Computed values

TlBi2Cl7 [Cmcm] by DFT (PBE) → mean atomic volume 38.5 Å³/atom
Fe3Ir [P4/mmm] by DFT (r2SCAN) → maximum magnetic moment on an individual atom 3.08 μ_B, saturation magnetization 2.18 T, abs(P(E_F)) 12 %, energy gain of the FM state over the most stable alternative spin configuration 128.5 meV per magnetic atom
Zn2SiS4 [I-42m] by r2SCANh → magnetic moment per atom 0.00 μ_B/atom
Na2VF4 [Cmmm] by DFT (r2SCAN) → mean atomic volume 13.9 Å³/atom
Mn9Be4Ga3 [P4/mmm] by DFT (r2SCAN) → maximum magnetic moment on an individual atom 3.73 μ_B, saturation magnetization 1.18 T, abs(P(E_F)) 55 %, energy gain of the FM state over the most stable alternative spin configuration -38 meV per magnetic atom
Mg2CoFe3O6 [C2/m] by r2SCAN+U → maximum magnetic moment on an individual atom 3.40 μ_B, saturation magnetization 0.00 T, energy gain of the FM state over the most stable alternative spin configuration -40 meV per magnetic atom
Mg5NiMnO8 [Immm] by r2SCAN+U → mean atomic volume 9.5 Å³/atom
Co3Sb4O6F6 [I-43m] by DFT (r2SCAN) → magnetic moment per atom 0.00 μ_B/atom
Y3Al2C3N [R3m] by DFT (PBEsol) → magnetic moment per atom 0.00 μ_B/atom
RbSmO2 [R-3m] by DFT (PBE) → G 42 GPa, Young modulus 107 GPa
Ni3Pt [P6_3/mmc] by DFT (r2SCAN) → mean atomic volume 11.9 Å³/atom
NaTl4Te2I [I4/mcm] by r2SCAN+rVV10 → density 7.77 g/cm^3, energy relative to competing phases 5 meV per atom, cohesive energy E_c 2.75 eV/atom
wolframite-type FeMoO4 [P2/c] by DFT (r2SCAN) → maximum magnetic moment on an individual atom 3.61 μ_B, saturation magnetization 0.73 T, abs(P(E_F)) 100 %
KPt4Ge2 [Cmmm], spin polarization neglected by DFT (r2SCAN) → mean atomic volume 19.9 Å³/atom
Sr8NiSn [C2] by DFT (r2SCAN) → magnetic moment per atom 0.00 μ_B/atom
ThCuPO [P4/nmm] by r2SCAN+rVV10 → density 9.13 g/cm^3, energy relative to competing phases -54 meV per atom, cohesive energy E_c 6.43 eV/atom, DOS(E_F) 0.04 per eV per atom
Co2Cr9S16 [R3m] by DFT (r2SCAN) → mean atomic volume 18.0 Å³/atom
SrBPO5 [P3121] by DFT (r2SCAN) → E_form -2.91 eV/atom
Li7Mn2Sn4O14 [C2] by r2SCAN+U → mean atomic volume 10.4 Å³/atom
UHfO4 [R-3m] by r2SCAN+U (remark: the magnetic order is undecided) → maximum magnetic moment on an individual atom 1.70 μ_B, saturation magnetization 0.32 T, energy gain of the FM state over the most stable alternative spin configuration 0.0 meV per magnetic atom
BaCaSbF [P2_1/c], spin polarization neglected by r2SCAN+rVV10 → density 4.49 g/cm^3, cohesive energy E_c 4.45 eV/atom
ZnSc2S4 thiospinel, gap: G0W0, wavelength: 480, thickness: 500 by r2SCAN+rVV10 with independent particles and G0W0's gap → polarization anisotropy of the absorption onset 0.00 eV, abs. coeff. (480 nm) 0.48 per μm, theoretical maximum solar cell efficiency for a film 500 nm thick 9.3 %, independent-particle electronic dielectric constant 6.08
NiSiO3 [R-3] by r2SCAN+U → maximum magnetic moment on an individual atom 1.69 μ_B, saturation magnetization 0.00 T, energy gain of the FM state over the most stable alternative spin configuration -3 meV per magnetic atom
MnCo2P2 [P-3m1] by the learned potential PET-OMATPES, at its own relaxed structure and not DFT's → equilibrium volume predicted by a machine-learned interatomic potential 12.85 Å³/atom, formation energy from a machine learning potential at its own optimized geometries -0.494 eV/atom, machine-learned force field energy above the hull of competing phases at MLFF-optimised geometries 123 meV per atom